Simulation summary

According to MACE-MPA-0 (machine-learned potential), Mn substituting for Ta in TaCo2Cu in Fm-3m (1 in 8) has a substitution energy of 1.14 eV.
According to GGA-PBEsol, a Hg_Ga center (site 4 of 5) in InGa₅As₃Sb₃ in P1 (1 in 20) (remark: doubtful) has a substitution energy of 0.92 eV.
At the PET-MAD-S 1.6 (machine-learned potential) level, a Ga_Sn center in La₃Ir₂PtSn₃ in P31m (1 in 9) shows a substitution energy of 0.21 eV.
According to HSE06 hybrid DFT, Cl substituting for O in Bi2CuO4 in P4/ncc (1 in 16) (remark: not the ground state; doubtful: it includes the strain energy of another functional's geometry) has a substitution energy of 2.08 eV.
At the GGA-PBEsol level, Nb substituting for Ir in IrO2 in P42/mnm (1 in 8) shows a substitution energy of -5.20 eV.
At the r2SCAN+D3(BJ)-ATM level, Li substituting for Zn in Cu3Zn in I4/mmm (1 in 9) shows a substitution energy of 0.22 eV.
According to optB88-vdW, a Sb_Pt center in fluorite-type platinum dialuminide (1 in 16) (remark: doubtful: it includes the strain energy of another functional's geometry) has a substitution energy of 2.46 eV.
According to r2SCAN meta-GGA, As substituting for Si in Hf2PdSi2 in Immm (1 in 16) has a substitution energy of 0.16 eV.
According to HSE06 hybrid DFT, a Cd_Nb center (4-fold site) in Nb₃Si₂ in P4/mbm (1 in 18) has a substitution energy of 1.66 eV.
At the GGA-PBEsol level, a Ga_Al center in AlSi₂O₆ in C222 (1 in 4) shows a substitution energy of 3.21 eV.
At the r2SCAN meta-GGA level, P substituting for Sb in Al5AsSb4 in I-4 (1 in 16) shows a substitution energy of -0.64 eV.
According to r2SCAN meta-GGA, a Mg_Sc center in NaScP₂S₆ in Fdd2 (1 in 4) has a substitution energy of 3.39 eV.
At the HSE06 hybrid DFT level, an In_Sn center (site 2 of 4) in ordered Sn₀.₅Ge₀.₀₆₂₅Si₀.₄₃₇₅ in P4̄ (1 in 16) (remark: doubtful: it includes the strain energy of another functional's geometry) shows a substitution energy of 0.42 eV.
At the r2SCAN meta-GGA level, a C_N center in Sr₂RhPtN in P4/mmm (1 in 6) shows a substitution energy of 1.76 eV.
At the HSE06 hybrid DFT level, a Si_Ga center in Cr₃GaN in R3̄m (1 in 7) shows a substitution energy of -0.41 eV.
At the vdW-DF-C09 level, a N_C center in Hf₂TlC MAX phase (1 in 8) (remark: doubtful: it includes the strain energy of another functional's geometry) shows a substitution energy of -2.08 eV.
According to r2SCAN meta-GGA, Pd substituting for Si in C54 TiSi2 in Fddd (1 in 24) has a substitution energy of 1.10 eV.
At the PBEsol+D3(BJ) level, Sb substituting for Te in KNaCu2Te2 in P-3m1 (1 in 8) (remark: doubtful: it includes the strain energy of another functional's geometry) shows a substitution energy of 1.18 eV.
According to HSE06 hybrid DFT, a Pd_Sn center in NiAs-type SnCu in P6₃/mmc (1 in 16) has a substitution energy of 0.20 eV.
According to GGA-PBEsol, a Mo_W center (next to 8 V and 6 W) in TaV₂W₃ in P4/mmm (1 in 12) has a substitution energy of -0.06 eV.
At the AM05 level, Pd substituting for Ir in NbIr in P4/mmm (1 in 16) (remark: doubtful: it includes the strain energy of another functional's geometry) shows a substitution energy of 0.29 eV.
At the r2SCAN+D3(BJ)-ATM level, an Au_Al center in chalcopyrite copper aluminum disulfide (1 in 8) shows a substitution energy of 3.91 eV.
According to PET-MAD-S 1.6 (machine-learned potential), a Hf_Zr center (next to 8 In and 4 Zr) in Zr₄AuIn₃ in P4/mmm (1 in 16) has a substitution energy of 0.38 eV.
At the r2SCAN meta-GGA level, a Cr_Ti center (3-fold site) in epsilon-titanium monoxide (1 in 18) shows a substitution energy of 2.72 eV.